Q: What does DFT (PBEsol) give for neutral V_{Sn} in cubic perovskite BaSnO₃ (35-atom supercell, referenced to the pure elements)?
A: The formation enthalpy is 10.64 eV.

Task: estimate the MACE-MPA-0 (machine-learned potential) result for neutral V_{O} (site 2 of 4) in orthorhombic LaTaO₄ (24-atom supercell, referenced to the pure elements).
Answer: formation enthalpy 6.43 eV

Q: What does MACE-MPA-0+D3(BJ) (machine-learned potential) give for neutral V_{Cd} (site 1 of 3) in monoclinic CdHgTe₂ (Cm) (36-atom supercell, referenced to the pure elements)?
A: The formation enthalpy is 1.14 eV.

Q: What does r2SCAN meta-GGA give for neutral Fe_{Cr} in rhombohedral CrFeO₃ (R-3) (40-atom supercell, referenced to the pure elements)?
A: The formation enthalpy is 1.86 eV.

Task: estimate the r2SCAN+rVV10 result for neutral V_{Si} (site 3 of 3) in trigonal SnSi₃Ge₄ (P3m1) (32-atom supercell, referenced to the pure elements).
Answer: formation enthalpy 2.80 eV

Task: estimate the DFT (PBE) result for neutral V_{O} in rutile SnO₂ (P4₂/mnm) (oxygen-rich, 24 atoms/cell) (remark: doubtful: it includes the strain energy of another functional's geometry).
Answer: formation enthalpy 3.88 eV

Task: estimate the MACE-MPA-0 (machine-learned potential) result for neutral V_{Se} (next to 3 Ga) in tetragonal CuGa₅Se₈ (P-42m) (28-atom supercell, referenced to the pure elements).
Answer: formation enthalpy 2.55 eV

Task: estimate the PBE+D3(BJ) result for a neutral S interstitial in HfSSe (P-6m2) (24-atom cell, from the pure elements).
Answer: formation enthalpy 0.03 eV

Task: estimate the DFT (PBE) result for a neutral Ag vacancy (site 2 of 2) in NaAgCl2 (P2/m) (24-atom cell, from the pure elements).
Answer: formation enthalpy 0.75 eV

Q: What does WC give for neutral Oᵢ in monoclinic Ba₂LaNbO₆ (C2/m) (30-atom supercell, referenced to the pure elements) (remark: doubtful: it includes the strain energy of another functional's geometry)?
A: The formation enthalpy is 0.08 eV.

Q: What does DFT (PBE) give for neutral P_{In} in orthorhombic InGaPSb (Pmm2) (-1.6% biaxial epitaxial strain on (001) (ordered-phase indexing), 32-atom simulation cell, elemental phases as reference)?
A: The formation enthalpy is 1.53 eV.

Q: What does PBE+D3(BJ) give for neutral Se_{S} (site 3 of 4) in trigonal Hf₃S₄Se₂ (P3m1) (36-atom supercell, referenced to the pure elements)?
A: The formation enthalpy is 0.59 eV.

Q: What does r2SCAN meta-GGA give for neutral V_{Cd} in orthorhombic MgCd₂ZnS₂O₂ (Amm2) (32-atom supercell, referenced to the pure elements)?
A: The formation enthalpy is 5.22 eV.

Q: What does PET-OMat-S (machine-learned potential) give for a neutral Sr vacancy in cubic SrTiO3 (Pm-3m) (40-atom cell, from the pure elements)?
A: The formation enthalpy is 8.01 eV.

Task: estimate the DFT (PBEsol) result for a neutral Pd vacancy (8-fold site) in LaPd5 (P6/mmm) (36-atom cell, Pd-rich) (remark: doubtful).
Answer: formation enthalpy 1.57 eV

Task: estimate the MACE-MPA-0 (machine-learned potential) result for neutral V_{O} in orthorhombic NaOH (Pbcm) (24-atom supercell, referenced to the pure elements).
Answer: formation enthalpy 4.10 eV

Task: estimate the r2SCAN+SOC result for a neutral Y vacancy in Y2BiO2 (I4/mmm) (under -0.75% of biaxial strain in the (001) plane (on the ordered crystal's own axes), 25-atom cell, from the pure elements) (remark: doubtful: it includes the strain energy of another functional's geometry).
Answer: formation enthalpy 7.55 eV

Q: What does r2SCAN meta-GGA give for neutral V_{Mg} (site 2 of 2) in tetragonal Mg₃Zn₂S₅ (I4/mmm) (50-atom supercell, referenced to the pure elements)?
A: The formation enthalpy is 5.43 eV.

Q: What does rev-vdW-DF2 give for neutral V_{Mo} (site 3 of 3) in monoclinic WMo₃S₃Te₅ (Cm) (24-atom supercell, referenced to the pure elements) (remark: doubtful: it includes the strain energy of another functional's geometry)?
A: The formation enthalpy is 4.40 eV.

Q: What does SevenNet-0 (machine-learned potential) give for neutral Vac_{Mo} in cubic TaV₄Mo (F-43m) (24-atom supercell, referenced to the pure elements)?
A: The formation enthalpy is 3.77 eV.

Task: estimate the PBE+D3(BJ) result for neutral Hᵢ in triclinic Sb₄Se₃Te₃ (P-1) (30-atom supercell, referenced to the pure elements) (remark: doubtful).
Answer: formation enthalpy 0.96 eV

Q: What does DFT (PBEsol) give for a neutral Hf vacancy in HfTi2N3 (P-3m1) (48-atom cell, from the pure elements) (remark: doubtful)?
A: The formation enthalpy is 3.02 eV.

Q: What does PW91 give for neutral Hᵢ in orthorhombic HfSiO₄ (Cmmm) (24-atom supercell, referenced to the pure elements) (remark: doubtful: it includes the strain energy of another functional's geometry)?
A: The formation enthalpy is 1.00 eV.

Task: estimate the DFT (PBE) result for neutral V_{Te} (next to 1 Ag and 3 In) in rhombohedral AgInTe₂ (R3m) (28-atom supercell, referenced to the pure elements).
Answer: formation enthalpy 2.10 eV